First-principles data

Crystal & System & Method & Remark & Result \\
\hline
clean Si(001)-(2×1) surface & band of the scissor of PH2 bonded to Si (one mode per cell) at the reacting site after the step PH3(g) → PH2* + H* (at the two atoms of one dimer (bare Si and bare Ge)), cell area 2.4 nm² & PBEsol & not checked against measurements; the product may have lower forms & infrared intensity per cell for polarization perpendicular to the surface 1.4 km/mol \\
α-cristobalite SiO$_{2}$(101) surface with 4.9 single silanol groups per nm² & band of the O-H stretch of weakly hydrogen-bonded OH bonded to Si (2 modes per cell) at the reacting site after the step In-O-H* + HfCl4 → In-O-HfCl3* + HCl (earlier: InMe3 binds at O-H and loses Me as CH4, then H2O replaces the grafted group's Me with OH, releasing CH4 (twice)), cell area 1.6 nm² & PBEsol & not checked against measurements; another conformer than in r2SCAN+rVV10; the product may have lower forms & infrared intensity per cell for polarization perpendicular to the surface 180 km/mol \\
InGaZnO$_{4}$ (amorphous, surface OH: 6.9 nm⁻²) & band of the Si-O stretch of OH bonded to Si (mixed with the bend of OH bonded to two Zn; one mode per cell) at the reacting site after the step O-SiH2(NEt2)* + H2O → O-SiH2(OH)* + HNEt2 (earlier: SiH2(NEt2)2 binds at O-H and loses NEt2 as HNEt2), cell area 1.2 nm² & rev-vdW-DF2 & not checked against measurements; one small patch, and a learned potential made the glass; the product may have lower forms & infrared intensity per cell for polarization perpendicular to the surface 9.0 km/mol \\
bare Mo(110) surface & band of the symmetric C-H stretch of CH3 bonded to C (one mode per cell) at the reacting site after the step ZnEt2 → ZnEt* + Et*, cell area 1.1 nm² & r²SCAN+rVV10 & not checked against measurements; the product may have lower forms & infrared intensity per cell for polarization perpendicular to the surface 1.8 km/mol \\
β-Si$_{3}$N$_{4}$(0001) with NH$_{2}$ and NH coverages of 6.0 and 6.0 nm⁻² & band of the skeletal bend at Si bonded to C, N and two O (mixed with the skeletal bend at CH bonded to two C; the 3rd highest in wavenumber of 3 such; one mode per cell) at the reacting site after the step N-H* + SiPh(OMe)3 → N-SiPh(OMe)2* + MeOH, cell area 1.5 nm² & PBEsol & not checked against measurements; the product may have lower forms; less sure, as it couples to atoms that were held & infrared intensity per cell for polarization perpendicular to the surface 14 km/mol \\
($\bar{1}$11) facet of monoclinic HfO$_{2}$ hydroxylated to 2.3 terminal and 2.3 bridging OH sites per nm² & band of the bend of OH bonded to two Hf (the 5th highest in wavenumber of 6 such; one mode per cell) at the reacting site after the step O-H* + TaCl5 → O-TaCl4* + HCl, cell area 1.3 nm² & PBEsol & not checked against measurements; the product may have lower forms; less sure, as it couples to atoms that were held; rough, from few k-points & I$_{IR}$ per cell (in-plane, x + y) 270 km/mol \\
bare Rh(111) surface & band of the skeletal bend at B bonded to two F and two Rh (mixed with the symmetric B-F stretch of F bonded to B; the higher in wavenumber of 2 such; one mode per cell) at the reacting site before the step F* + BF2* → BF3 (earlier: BF3 dissociates at its bond to F), cell area 1.0 nm² & rev-vdW-DF2 & not checked against measurements & infrared intensity per cell for polarization perpendicular to the surface 14 km/mol \\
fluorinated α-Al2O3(1-102), with 8.2 terminal F and 8.2 bridging F per nm² & band of the Al-F stretch of F bonded to Al (the higher in wavenumber of 2 such; one mode per cell), cell area 1.2 nm² & rev-vdW-DF2 & not checked against measurements & infrared intensity per cell for polarization perpendicular to the surface 550 km/mol \\
bare Ru(0001) surface & band of the bend of NH bonded to three Ru (mixed with the in-plane vibration of H bonded to three Ru; 2 modes per cell) at the reacting site after the step NH2* → NH* + H* (earlier: NH2 is adsorbed alone), cell area 1.0 nm² & r²SCAN+rVV10 & not checked against measurements; the product may have lower forms & infrared intensity per cell for polarization perpendicular to the surface 0.0 km/mol \\
bare Si$_{0.5}$Ge$_{0.5}$(001)-2×1 & band of the Si-H stretch of SiH bonded to two Cl and Si (one mode per cell) at the reacting site after the step SiH2Cl2(g) → SiHCl2* + H* (at the two atoms of one dimer (bare Si and bare Si)), cell area 2.5 nm² & PBEsol & not checked against measurements; the product may have lower forms & infrared intensity per cell for polarization perpendicular to the surface 1.1 km/mol \\
AlN(0001) with three NH$_{2}$ and one NH$_{3}$ per four surface Al atoms (one adsorbate on each) & band of the Al-N stretch of NH3 bonded to Al (mixed with the motion of the slab's own bonds; wag of NH2 bonded to Al; 5 modes per cell), cell area 1.0 nm² & PBEsol & not checked against measurements; the slab has an unscreened polarization field & infrared intensity per cell for polarization perpendicular to the surface 6.2 km/mol \\
bare Ir(111) surface & band of the bend of CH bonded to two C and Ir (mixed with the C-C stretch of CH bonded to two C and Ir; bend of CH bonded to two C and Pt; the 4th highest in wavenumber of 6 such; one mode per cell) at the reacting site after the step Pt(MeCp)Me3 → Pt(MeCp)Me2* + Me*, cell area 1.0 nm² & rev-vdW-DF2 & not checked against measurements; other bonds also changed, which the equation doesn't show; the product may have lower forms & infrared intensity per cell for polarization perpendicular to the surface 0.0 km/mol \\